{"formula": "Nb5Te4", "sg": "I4/m", "case": "+1% biaxial strain in the (001) plane", "xc": "DFT (r2SCAN)", "strain perpendicular to the (001) plane [%]": -0.947}
{"formula": "MoRh8", "sg": "I4/mmm", "case": "-1% biaxial strain parallel to (001)", "xc": "DFT (r2SCAN)", "strain perpendicular to the (001) plane [%]": 0.948}
{"formula": "C6N6O3", "sg": "P21", "case": "+2.25% biaxial strain parallel to (001)", "xc": "r2SCAN+D3(BJ)", "remark": "doubtful: the cell may not be fully relaxed", "strain perpendicular to the (001) plane [%]": -2.101}
{"formula": "TaNi4Al5", "sg": "P4/mmm", "case": "+1.5% biaxial strain parallel to (001)", "xc": "DFT (r2SCAN)", "strain perpendicular to the (001) plane [%]": -1.618}
{"formula": "Ru6CoNi3", "sg": "P4mm", "case": "-2.4% biaxial strain parallel to (001)", "xc": "DFT (PBEsol)", "strain perpendicular to the (001) plane [%]": 2.752}
{"formula": "La5CoSn", "sg": "P4/mmm", "case": "-2.4% biaxial strain in the (001) plane", "xc": "DFT (r2SCAN)", "strain perpendicular to the (001) plane [%]": 2.922}
{"formula": "Ni4Cu3", "sg": "I4/mmm", "case": "-0.75% biaxial strain parallel to (001)", "xc": "DFT (r2SCAN)", "strain perpendicular to the (001) plane [%]": 0.979}
{"formula": "Y3ZnGa2", "sg": "I4/mmm", "case": "-3% biaxial strain parallel to (001)", "xc": "DFT (r2SCAN)", "strain perpendicular to the (001) plane [%]": 3.918}
{"formula": "Cu2CrGeSe4", "sg": "I-42m", "case": "+3% biaxial strain parallel to (001)", "xc": "DFT (PBEsol)", "strain perpendicular to the (001) plane [%]": -4.731}
{"formula": "Fr2CuCl5", "sg": "P4/mmm", "case": "+1.5% biaxial strain in the (001) plane", "xc": "DFT (r2SCAN)", "strain perpendicular to the (001) plane [%]": -0.785}
{"formula": "MnFe2Ni", "sg": "P4/mmm", "case": "-1.6% biaxial strain in the (001) plane", "xc": "DFT (PBEsol)", "remark": "doubtful", "strain perpendicular to the (001) plane [%]": 1.533}
{"formula": "Fe5PtCoNi3", "sg": "P4mm", "case": "+1.6% biaxial strain parallel to (001)", "xc": "DFT (PBEsol)", "strain perpendicular to the (001) plane [%]": -2.115}
{"formula": "Mg2CdHgTe4", "sg": "I-4", "case": "+3% biaxial strain in the (001) plane", "xc": "hybrid DFT (HSE06)", "strain perpendicular to the (001) plane [%]": -3.992}
{"formula": "Ti6ZnSn", "sg": "P4/mmm", "case": "-0.75% biaxial strain in the (001) plane", "xc": "DFT (r2SCAN)", "strain perpendicular to the (001) plane [%]": 0.784}
{"formula": "high-temperature tetragonal La2NiO4", "case": "+1% biaxial strain parallel to (001)", "xc": "DFT (r2SCAN)", "strain perpendicular to the (001) plane [%]": -0.748}
{"formula": "W5Ta", "sg": "P4/mmm", "case": "-1% biaxial strain in the (001) plane", "xc": "DFT (r2SCAN)", "strain perpendicular to the (001) plane [%]": 0.845}
{"formula": "Ca3W2N6", "sg": "I4/mmm", "case": "-1% biaxial strain in the (001) plane", "xc": "DFT (r2SCAN)", "strain perpendicular to the (001) plane [%]": 0.782}
{"formula": "MnPt3", "sg": "P4/mmm", "case": "+0.8% biaxial strain parallel to (001)", "xc": "DFT (PBEsol)", "strain perpendicular to the (001) plane [%]": -0.874}
{"formula": "Mn2IrCo2PdGa2", "sg": "P-4m2", "case": "-1.2% biaxial strain parallel to (001)", "xc": "DFT (r2SCAN)", "strain perpendicular to the (001) plane [%]": 1.691}
{"formula": "Ta3Cr2", "sg": "I4/mmm", "case": "+1.2% biaxial strain parallel to (001)", "xc": "DFT (r2SCAN)", "strain perpendicular to the (001) plane [%]": -1.091}
{"formula": "HfAu5Zn4", "sg": "P4/mmm", "case": "+1% biaxial strain parallel to (001)", "xc": "DFT (r2SCAN)", "strain perpendicular to the (001) plane [%]": -1.481}
{"formula": "MgPb4SSe4", "sg": "I4/m", "case": "+0.5% biaxial strain in the (001) plane", "xc": "hybrid DFT (HSE06)", "strain perpendicular to the (001) plane [%]": -0.118}
{"formula": "Y4LuP5", "sg": "I4/m", "case": "+2% biaxial strain parallel to (001)", "xc": "DFT (r2SCAN)", "strain perpendicular to the (001) plane [%]": -0.584}
{"formula": "Sc3CoPt2", "sg": "P4/mmm", "case": "+0.75% biaxial strain parallel to (001)", "xc": "DFT (PBEsol)", "strain perpendicular to the (001) plane [%]": -0.876}
{"formula": "Ta3Ru", "sg": "P4/mmm", "case": "+1.5% biaxial strain parallel to (001)", "xc": "DFT (r2SCAN)", "strain perpendicular to the (001) plane [%]": -1.357}
{"formula": "Hf3NbO8", "sg": "P-4m2", "case": "-1.5% biaxial strain parallel to (001)", "xc": "DFT (r2SCAN)", "strain perpendicular to the (001) plane [%]": 0.785}
{"formula": "SrCu2O2", "sg": "I41/amd", "case": "+2% biaxial strain in the (001) plane", "xc": "DFT (r2SCAN)", "strain perpendicular to the (001) plane [%]": -1.346}
{"formula": "D022 VPt3", "sg": "I4/mmm", "case": "-2.4% biaxial strain in the (001) plane", "xc": "DFT (PBEsol)", "strain perpendicular to the (001) plane [%]": 2.682}
{"formula": "HfZr4N5", "sg": "I4/mmm", "case": "-1.2% biaxial strain in the (001) plane", "xc": "DFT (r2SCAN)", "strain perpendicular to the (001) plane [%]": 0.580}
{"formula": "Zr3Te2", "sg": "I4/mmm", "case": "+1.5% biaxial strain parallel to (001)", "xc": "r2SCAN+D3(BJ)", "strain perpendicular to the (001) plane [%]": -1.009}
{"formula": "ZrRh6Al", "sg": "P4/mmm", "case": "+2% biaxial strain parallel to (001)", "xc": "DFT (r2SCAN)", "strain perpendicular to the (001) plane [%]": -2.289}
{"formula": "Ir3Si", "sg": "I4/mcm", "case": "+3% biaxial strain parallel to (001)", "xc": "DFT (r2SCAN)", "strain perpendicular to the (001) plane [%]": -2.692}